Computed values

We ran r2SCAN+rVV10 on rev-vdW-DF2 geometries on an ordered monolayer of the carboxylic acid C13H23F3O2 (R-COOH → RCOO* + ½ H2, R = 12,12,12-trifluorododecyl) on pristine (111) facet of Ag (Γ = 3.97 molecules nm⁻², 2/cell) (remark: not checked against measurements) and found that its reaction energy per molecule (from the uncoated surface and the gas, negative if favourable) is -1.45 eV and its work function of the uncoated surface is 4.55 eV. We ran r2SCAN+rVV10 on rev-vdW-DF2 geometries on an ordered monolayer of the sulfonic acid C12H26O3S (R-SO3H → RSO3* + H*, R = dodecyl, H* on a surface anion) on bare tetragonal SrTiO3(001), TiO2-ended (Γ = 2.2 molecules nm⁻², 2/cell) (remark: not checked against measurements) and found that its reaction energy per molecule (from the uncoated surface and the gas, negative if favourable) is -3.80 eV. We ran optB88-vdW on rev-vdW-DF2 geometries on an ordered monolayer of the sulfonic acid C10H5F17O3S (R-SO3H → RSO3* + H*, R = 1H,1H,2H,2H-perfluorodecyl, H* on a surface anion) on bare GaN(10-10) (2.03 molecules per nm², 1 per cell) (remark: not checked against measurements) and found that its reaction energy per molecule (from the uncoated surface and the gas, negative if favourable) is -5.04 eV. We ran BEEF-vdW on rev-vdW-DF2 geometries on an ordered monolayer of the amine C4H11N (R-NH2 → RNH2*, R = butyl) on tetragonal W$_{2}$N of β-Mo$_{2}$N type, bare (001) surface (Γ = 3.64 molecules nm⁻², 2/cell) (remark: not checked against measurements; the uncoated surface has a lower, rebuilt form) and found that its reaction energy per molecule (from the uncoated surface and the gas, negative if favourable) is -1.18 eV. When an ordered monolayer of the phosphonic acid C11H25O3P (R-PO(OH)2 → RPO3H* + ½ H2, R = undecyl) on clean RuAl(110) (Γ = 3.19 molecules nm⁻², 2/cell) is calculated with optB88-vdW on rev-vdW-DF2 geometries (remark: not checked against measurements; r2SCAN+rVV10's magnetism here may be an artefact), the reaction energy per molecule (from the uncoated surface and the gas, negative if favourable) is -3.27 eV. When an ordered monolayer of the thiol C6HF5S (R-SH → RS* + H*, R = pentafluorophenyl, H* on a surface anion) on clean AlN(10$\bar{1}$0) (Γ = 3.24 molecules nm⁻², 2/cell) is calculated with optB88-vdW on rev-vdW-DF2 geometries (remark: not checked against measurements), the reaction energy per molecule (from the uncoated surface and the gas, negative if favourable) is -3.79 eV. When an ordered monolayer of the amine C18H39N (R-NH2 → RNH2*, R = octadecyl) on bare α-Al2O3(1-102) (2.74 molecules per nm², 2 per cell) is calculated with rev-vdW-DF2 (remark: not checked against measurements), the reaction energy per molecule (from the uncoated surface and the gas, negative if favourable) is -3.11 eV and the reaction energy per area (from the uncoated surface and the gas, negative if favourable) is -8.5 eV/nm². When an ordered monolayer of the amine C10H6F17N (R-NH2 → RNH2*, R = 1H,1H,2H,2H-perfluorodecyl) on bare MgO(100) (2.84 molecules per nm², 1 per cell) is calculated with r2SCAN+rVV10 on rev-vdW-DF2 geometries (remark: not checked against measurements), the reaction energy per molecule (from the uncoated surface and the gas, negative if favourable) is -1.64 eV. We ran BEEF-vdW on rev-vdW-DF2 geometries on an ordered monolayer of the phosphonic acid C11H25O3P (R-PO(OH)2 → RPO3H* + H*, R = undecyl, H* on a surface anion) on uncoated rutile-phase SnO$_{2}$(110) (Γ = 2.33 molecules nm⁻², 1/cell) (remark: not checked against measurements; sensitive to the slab's thickness; protons moved, so the layer isn't quite the equation's product) and found that its reaction energy per molecule (from the uncoated surface and the gas, negative if favourable) is -3.76 eV. When an ordered monolayer of the amine C18H39N (R-NH2 → RNH2*, R = octadecyl) on bare Ni(111) (4.81 molecules per nm², 1 per cell) is calculated with BEEF-vdW on rev-vdW-DF2 geometries (remark: not checked against measurements), the reaction energy per molecule (from the uncoated surface and the gas, negative if favourable) is -1.50 eV and the work function of the uncoated surface is 5.27 eV. We ran BEEF-vdW on rev-vdW-DF2 geometries on an ordered monolayer of the carboxylic acid C7H5F9O2 (R-COOH → RCOO* + H*, R = 1H,1H,2H,2H-perfluorohexyl, H* on a surface anion) on pristine m-WO$_{3}$(001) (Γ = 3.69 molecules nm⁻², 2/cell) (remark: not checked against measurements; protons moved, so the layer isn't quite the equation's product) and found that its reaction energy per molecule (from the uncoated surface and the gas, negative if favourable) is -1.41 eV. We ran BEEF-vdW on rev-vdW-DF2 geometries on an ordered monolayer of the amine C4H11N (R-NH2 → RNH2*, R = butyl) on adsorbate-free β-phase Ga$_{2}$O$_{3}$(010) (Γ = 2.91 molecules nm⁻², 2/cell) (remark: not checked against measurements; the uncoated surface has a lower, rebuilt form; includes a rearrangement of the surface) and found that its reaction energy per molecule (from the uncoated surface and the gas, negative if favourable) is -1.68 eV. We ran BEEF-vdW on rev-vdW-DF2 geometries on an ordered monolayer of the alcohol C4H10O (R-OH → RO* + ½ H2, R = butyl) on pristine (111) facet of Au (Γ = 4.58 molecules nm⁻², 1/cell) (remark: not checked against measurements; without the herringbone reconstruction) and found that its reaction energy per molecule (from the uncoated surface and the gas, negative if favourable) is 0.88 eV and its work function of the uncoated surface is 5.34 eV. We ran BEEF-vdW on rev-vdW-DF2 geometries on an ordered monolayer of the phosphonic acid C7H9O3P (R-PO(OH)2 → RPO3H* + ½ H2, R = benzyl) on pristine (110) facet of W (Γ = 4.72 molecules nm⁻², 2/cell) (remark: not checked against measurements) and found that its reaction energy per molecule (from the uncoated surface and the gas, negative if favourable) is -2.23 eV and its work function of the uncoated surface is 5.06 eV. We ran rev-vdW-DF2 on an ordered monolayer of the thiol C10H5F17S (R-SH → RS* + ½ H2, R = 1H,1H,2H,2H-perfluorodecyl) on pristine (110) facet of Cu (Γ = 3.19 molecules nm⁻², 2/cell) (remark: not checked against measurements; without the metal adatoms that real thiolates bind; a thicker slab binds a little more weakly) and found that its reaction energy per molecule (from the uncoated surface and the gas, negative if favourable) is -2.13 eV and its reaction energy per area (from the uncoated surface and the gas, negative if favourable) is -6.8 eV/nm². When an ordered monolayer of the thiol C4H10S (R-SH → RS* + ½ H2, R = butyl) on clean ZrN(100) (Γ = 3.82 molecules nm⁻², 2/cell) is calculated with rev-vdW-DF2 (remark: not checked against measurements), the reaction energy per molecule (from the uncoated surface and the gas, negative if favourable) is -2.14 eV, the reaction energy per area (from the uncoated surface and the gas, negative if favourable) is -8.2 eV/nm² and the work function of the uncoated surface is 2.73 eV. We ran optB88-vdW on rev-vdW-DF2 geometries on an ordered monolayer of the sulfonic acid C10H5F17O3S (R-SO3H → RSO3* + ½ H2, R = 1H,1H,2H,2H-perfluorodecyl) on pristine (0001) facet of Co (Γ = 3.17 molecules nm⁻², 1/cell) (remark: not checked against measurements) and found that its reaction energy per molecule (from the uncoated surface and the gas, negative if favourable) is -2.56 eV. When an ordered monolayer of the thiol C10H5F17S (R-SH → RS* + ½ H2, R = 1H,1H,2H,2H-perfluorodecyl) on pristine (110) facet of Nb (Γ = 3.72 molecules nm⁻², 2/cell) is calculated with optB88-vdW on rev-vdW-DF2 geometries (remark: not checked against measurements), the reaction energy per molecule (from the uncoated surface and the gas, negative if favourable) is -3.78 eV. When an ordered monolayer of the carboxylic acid C12H24O2 (R-COOH → RCOO* + ½ H2, R = undecyl) on bare Rh(111) (4.02 molecules per nm², 1 per cell) is calculated with optB88-vdW on rev-vdW-DF2 geometries (remark: not checked against measurements), the reaction energy per molecule (from the uncoated surface and the gas, negative if favourable) is -2.16 eV. When an ordered monolayer of the phosphonic acid C4H11O3P (R-PO(OH)2 → RPO3H* + ½ H2, R = butyl) on clean NiAl(110) (Γ = 3.46 molecules nm⁻², 2/cell) is calculated with r2SCAN+rVV10 on rev-vdW-DF2 geometries (remark: not checked against measurements), the reaction energy per molecule (from the uncoated surface and the gas, negative if favourable) is -2.59 eV and the work function of the uncoated surface is 4.88 eV. When an ordered monolayer of the sulfonic acid C4H10O3S (R-SO3H → RSO3* + H*, R = butyl, H* on a surface anion) on clean wurtzite ZnO(10$\bar{1}$0) (Γ = 3.98 molecules nm⁻², 2/cell) is calculated with r2SCAN+rVV10 on rev-vdW-DF2 geometries (remark: not checked against measurements), the reaction energy per molecule (from the uncoated surface and the gas, negative if favourable) is -3.07 eV. When an ordered monolayer of the alkyne C6H10 (R-C≡CH → RCC* + ½ H2, R = butyl) on pristine (110) facet of Ta (Γ = 5.21 molecules nm⁻², 2/cell) is calculated with r2SCAN+rVV10 on rev-vdW-DF2 geometries (remark: not checked against measurements), the reaction energy per molecule (from the uncoated surface and the gas, negative if favourable) is -4.42 eV and the work function of the uncoated surface is 5.00 eV. When an ordered monolayer of the thiol C11H22S (R-SH → RS* + H*, R = undec-10-enyl, H* on a surface anion) on bare monoclinic HfO2(001) (3.79 molecules per nm², 1 per cell) is calculated with r2SCAN+rVV10 on rev-vdW-DF2 geometries (remark: not checked against measurements; the surface may rebuild to a lower form), the reaction energy per molecule (from the uncoated surface and the gas, negative if favourable) is -2.59 eV. When an ordered monolayer of the phosphonic acid C6H7O3P (R-PO(OH)2 → RPO3H* + ½ H2, R = phenyl) on bare CoSi2(111), ending in a Si-Co-Si trilayer (Γ = 3.28 molecules nm⁻², 2/cell) is calculated with optB88-vdW on rev-vdW-DF2 geometries (remark: not checked against measurements; a proton has passed between the heads, so the equation gives their average form), the reaction energy per molecule (from the uncoated surface and the gas, negative if favourable) is -2.41 eV. We ran optB88-vdW on rev-vdW-DF2 geometries on an ordered monolayer of the alcohol C8H18O (R-OH → RO* + ½ H2, R = octyl) on bare Mo(110) (4.77 molecules per nm², 1 per cell) (remark: not checked against measurements) and found that its reaction energy per molecule (from the uncoated surface and the gas, negative if favourable) is -2.54 eV. We ran r2SCAN+rVV10 on rev-vdW-DF2 geometries on an ordered monolayer of the phosphonic acid C12H27O3P (R-PO(OH)2 → RPO3H* + ½ H2, R = dodecyl) on clean θ-TaN(0001) slab terminated in Ta (Γ = 3.36 molecules nm⁻², 1/cell) (remark: not checked against measurements; the uncoated surface has a lower, rebuilt form; a packing that reacted further is lower, so the layer may not last) and found that its reaction energy per molecule (from the uncoated surface and the gas, negative if favourable) is -3.98 eV. We ran BEEF-vdW on rev-vdW-DF2 geometries on an ordered monolayer of the alkyne C6H10 (R-C≡CH → RCC* + ½ H2, R = butyl) on pristine (111) facet of Al (Γ = 4.15 molecules nm⁻², 2/cell) (remark: not checked against measurements; a thicker slab binds a little more weakly) and found that its reaction energy per molecule (from the uncoated surface and the gas, negative if favourable) is -0.62 eV. When an ordered monolayer of the carboxylic acid C12H24O2 (R-COOH → RCOO* + ½ H2, R = undecyl) on pristine (111) facet of Pt (Γ = 5 molecules nm⁻², 1/cell) is calculated with r2SCAN+rVV10 on rev-vdW-DF2 geometries (remark: not checked against measurements), the reaction energy per molecule (from the uncoated surface and the gas, negative if favourable) is -1.25 eV and the work function of the uncoated surface is 5.84 eV.